First-principles data

When neutral Zn on the Ir site (next to 12 Ir) in cubic intermetallic Ir7Zn (space group Fm-3m) (calculated in a cell of 32 atoms) is calculated with HISS, the electronic density of states near the Fermi level (within about 0.4 eV) is 0.455 states/eV per atom.
We ran vdW-DF2 on hexagonal intermetallic BaCuBi (space group P-6m2) and found that its electronic density of states near the Fermi level (within about 0.4 eV) is 0.305 states/eV per atom.
When a Hf-for-Nb substitution (16-fold site) in rhombohedral intermetallic Be3Nb (space group R-3m) (1 in every 12 substituted) is calculated with HISS (remark: doubtful: the average over energy may be far from the value at the Fermi level itself, and can even change the other way), the electronic density of states near the Fermi level (within about 0.4 eV) is 0.201 states/eV per atom.
We ran r2SCAN on a neutral Mn vacancy in MnCo2Ge (space group P4/mmm) (32-atom cell) and found that its electronic density of states near the Fermi level (within about 0.4 eV) is 0.646 states/eV per atom, its spin polarization near the Fermi level is -2.46 %, its M_tot per cell is 37.89 μ_B and its highest spin moment of any atom is 3.343 μ_B.
When a Na-for-Ag substitution in orthorhombic barium silver oxide (Ba2AgO3) (space group Immm) (1 in every 5 substituted) is calculated with r²SCAN+SOC, the electronic density of states near the Fermi level (within about 0.4 eV) is 0.107 states/eV per atom.
When a neutral Y vacancy in Y2HfP3 (space group I4/mmm) (30-atom cell) is calculated with HSE06, the electronic density of states near the Fermi level (within about 0.4 eV) is 0.127 states/eV per atom.
When the neutral La self-interstitial in tetragonal magnesium lanthanum germanide (MgLa2Ge2) (space group P4/mbm) (calculated in a cell of 30 atoms) is calculated with r2SCAN, the electronic density of states near the Fermi level (within about 0.4 eV) is 0.407 states/eV per atom.
We ran LDA on a Cd-for-Al substitution in fluorite-type gold dialuminide (1 in every 16 substituted) and found that its electronic density of states near the Fermi level (within about 0.4 eV) is 0.301 states/eV per atom.
When Ba2AgGa3 (space group Fmmm) is calculated with r²SCAN+rVV10, the electronic density of states near the Fermi level (within about 0.4 eV) is 0.644 states/eV per atom.
When trigonal hafnium tantalum selenide (Hf4TaSe10) (space group P-3m1) is calculated with rVV10, the electronic density of states near the Fermi level (within about 0.4 eV) is 0.244 states/eV per atom, the Hill shear modulus is 23.96 GPa, the modulus of elasticity (Hill average) is 59.13 GPa, the elastic constant C11 is 113.1 GPa, the elastic constant C12 is 24.74 GPa and the elastic constant C13 is 11.89 GPa.
We ran BEEF-vdW on triclinic In6Al2N5P3 (space group P1) and found that its electronic density of states near the Fermi level (within about 0.4 eV) is 0.035 states/eV per atom.
We ran PBEsol on a neutral As-site vacancy (site 2 of 2) in orthorhombic Ga4NAs3 (space group Amm2) (calculated in a cell of 32 atoms) and found that its electronic density of states near the Fermi level (within about 0.4 eV) is 0.113 states/eV per atom.
We ran HSE12+SOC on MgRhZn (space group Pm) and found that its electronic density of states near the Fermi level (within about 0.4 eV) is 0.193 states/eV per atom.
When an Ag-for-In substitution in hexagonal intermetallic CaIn2 (space group P63/mmc) (8.33% Ag doping) is calculated with PBEsol, the electronic density of states near the Fermi level (within about 0.4 eV) is 0.323 states/eV per atom.
We ran HISS on Pt5Ni3Cu8 (space group C2/m) and found that its electronic density of states near the Fermi level (within about 0.4 eV) is 0.320 states/eV per atom.
When Ta6VFe (space group I4/mmm) is calculated with HSE06, the electronic density of states near the Fermi level (within about 0.4 eV) is 0.778 states/eV per atom.
When Ga substituting for In in YScInAl (space group P4mm) (1 in 8) is calculated with optPBE-vdW, the electronic density of states near the Fermi level (within about 0.4 eV) is 0.631 states/eV per atom.
We ran BEEF-vdW on La substituting for Y in Mg3Y3Ir2Zn (space group P31m) (1 in 9) and found that its electronic density of states near the Fermi level (within about 0.4 eV) is 0.654 states/eV per atom.
When hexagonal intermetallic TiCoSn (space group P63/mmc) is calculated with HSE12, the electronic density of states near the Fermi level (within about 0.4 eV) is 0.499 states/eV per atom.
We ran HISS on the neutral Cu self-interstitial in trigonal intermetallic Zr3NiCu2Al3 (space group P31m) (calculated in a cell of 27 atoms) and found that its electronic density of states near the Fermi level (within about 0.4 eV) is 0.345 states/eV per atom.
We ran TM on a neutral Sb-site vacancy (next to 4 Sc, 4 Y and 1 Zr) in tetragonal yttrium scandium zirconium antimonide (YSc2ZrSb2) (space group I4mm) (calculated in a cell of 30 atoms) and found that its electronic density of states near the Fermi level (within about 0.4 eV) is 1.081 states/eV per atom.
When TaSe4 (space group P4/mcc) is calculated with r²SCAN+rVV10, the electronic density of states near the Fermi level (within about 0.4 eV) is 0.245 states/eV per atom.
When tetragonal scandium chromium oxide (ScCrO4) (space group I41/amd) is calculated with PBEsol, the electronic density of states near the Fermi level (within about 0.4 eV) is 0.405 states/eV per atom, the spin polarization near the Fermi level is 89.46 % and the highest spin moment of any atom is 0.764 μ_B.
We ran r²SCAN+SOC on perovskite lanthanum titanium trioxide (space group Pnma) and found that its electronic density of states near the Fermi level (within about 0.4 eV) is 0.457 states/eV per atom.